DFT results

crystal & system & theory & remark & result \\
\hline
reduced-density amorphous InGaZnO$_4$ (ρ = 5.24 g cm⁻³) & Zn atom (bonded to 4 O; to 5 O without the defect; 2.42 Å from the defect) at an O vacancy holding two H (charge 0; as two H on metals; the missing O was bonded to 2 In and 2 Zn; nearest metals Zn at 2.1 Å, In at 2.2 Å, Zn at 2.6 Å, In at 3.2 Å and Ga at 3.4 Å) & HSE06 on r2SCAN geometries & such values missed their lab check; a learned potential made the glass; includes a lasting rearrangement of the glass & electric quadrupole interaction constant C_Q(⁶⁷Zn) 34.5 MHz \\
a-InGaZnO (In:Ga:Zn = 1:1:2) & Zn atom (neighbours O at 1.90, 1.98, 2.02 and 2.06 Å; nearest metal Zn at 3.05 Å; 2.55 Å from the defect) at interstitial H (charge +1; as a hydroxyl; nearest metals Zn at 2.5 Å, Zn at 2.6 Å, In at 2.8 Å, Zn at 2.8 Å and Zn at 2.9 Å) & r²SCAN & such values missed their lab check; a learned potential made the glass; the sign means little, as η is near 1 & electric quadrupole interaction constant C_Q(⁶⁷Zn) 15.7 MHz; asymmetry parameter of the nuclear quadrupole interaction 0.91 \\
amorphous indium zinc oxide with an atomic In:Zn ratio of 1:3 & Zn atom (neighbours O at 1.87, 1.97, 2.07 and 2.20 Å; nearest metal Zn at 2.70 Å; 2.6 Å from the defect) at an O vacancy (charge +2; the missing O was bonded to 1 In and 3 Zn; nearest metals Zn at 1.7 Å, In at 2.0 Å, Zn at 2.6 Å, Zn at 3.1 Å and Zn at 3.2 Å) & r²SCAN & such values missed their lab check; a learned potential made the glass & electric quadrupole interaction constant C_Q(⁶⁷Zn) 35.1 MHz; asymmetry parameter of the nuclear quadrupole interaction 0.66 \\
a-InGaZnO (In:Ga:Zn = 3:1:2) & Zn atom (bonded to 6 O; 3.42 Å from the defect) at interstitial H (charge +1; as a hydroxyl; nearest metals Zn at 2.5 Å, In at 2.7 Å, Ga at 2.8 Å, Ga at 3.0 Å and In at 3.1 Å) & LAK on r2SCAN geometries & such values missed their lab check; a learned potential made the glass; the structure isn't a minimum in HSE06 & electric quadrupole interaction constant C_Q(⁶⁷Zn) 16.1 MHz \\